Computed values

r2SCAN+U predicts that Mg₄FeO₅ (I4/m) has a G-modulus of 118 GPa and an elastic modulus of 286 GPa.
r2SCAN predicts that Zn₂GaPN₄ (Pm) has a G-modulus of 107 GPa and an elastic modulus of 272 GPa.
r2SCAN predicts that Ac2AsSe (R-3m) has a G-modulus of 36 GPa and an elastic modulus of 92 GPa.
r2SCAN gives Zr6ON5 (C2/m) a G-modulus of 138 GPa and an elastic modulus of 349 GPa.
r2SCAN gives Li₆Pt₂Cu (R3̄m) a G-modulus of 27 GPa and an elastic modulus of 70 GPa.
r2SCAN+rVV10 gives SrAg2GeSe4 (I222) a G-modulus of 16 GPa and an elastic modulus of 43 GPa.
r2SCAN+rVV10 gives MgMo₃S₄ (P1) a G-modulus of 48 GPa and an elastic modulus of 121 GPa.
r2SCAN predicts that WIr6 (P63/m) has a G-modulus of 158 GPa and an elastic modulus of 414 GPa.
r2SCAN predicts that Ho₆Ni₁₃Ga₃ (Cmcm) has a G-modulus of 59 GPa and an elastic modulus of 152 GPa.
r2SCAN+rVV10 gives HgSn(BO₃)₂ (R3̄) a G-modulus of 43 GPa and an elastic modulus of 118 GPa.
r2SCAN predicts that YCuSe₂ (Pnma) has a G-modulus of 25 GPa and an elastic modulus of 65 GPa.
r2SCAN gives TiWCo₂Ge₂ (I4̄2d) a G-modulus of 108 GPa and an elastic modulus of 275 GPa.